LaYHgZn in F-43m | PBEsol | formation energy: -0.4 eV atom⁻¹
NbNi2 in Cmcm | SevenNet-0 (machine-learned potential) | formation energy: -0.2 eV atom⁻¹
ordered In0.25Ga0.625Al0.125P in P3m1 | HSE06 (remark: doubtful: it includes the strain energy of another functional's geometry) | formation energy: -0.5 eV atom⁻¹
Tb2B in R-3m | SevenNet-l3i5 (machine-learned potential) (remark: doubtful: it relaxed to a cell whose proportions differ from the given one's by over 8%) | formation energy: 0.0 eV atom⁻¹
K3LuNb2O8 in P-3m1 | r2SCAN | formation energy: -2.8 eV atom⁻¹
ordered ZrPtSe3.5Te0.5 in P3m1 | r²SCAN+D3(BJ) | formation energy: -1.0 eV atom⁻¹
Ti3TaAl4 in C2/m | PET-OMAD-S (machine-learned potential) | formation energy: -0.4 eV atom⁻¹
CaYCuS3 in C2/m | SG4 | formation energy: -1.6 eV atom⁻¹
Ca6Pb2NF in Fm-3m | r2SCAN | formation energy: -1.4 eV atom⁻¹
ordered Mg0.5Zn0.5S0.75Te0.25 in P3m1 | LDA | formation energy: -0.9 eV atom⁻¹
Bi2N in R-3m | vdW-DF-cx (remark: doubtful: it includes the strain energy of another functional's geometry) | formation energy: 0.5 eV atom⁻¹
calcium orthogermanate in Fddd | PBEsol | formation energy: -2.6 eV atom⁻¹
BaSr2Ga3Sn3H3 in R3 | MACE-MPA-0 (machine-learned potential) | formation energy: -0.5 eV atom⁻¹
BaSrZr2O6 in R3 | PBEsol | formation energy: -3.3 eV atom⁻¹
CsK2P in Fm-3m | LDA | formation energy: -0.3 eV atom⁻¹
BaSiClF5 in I4mm | r2SCAN | formation energy: -3.4 eV atom⁻¹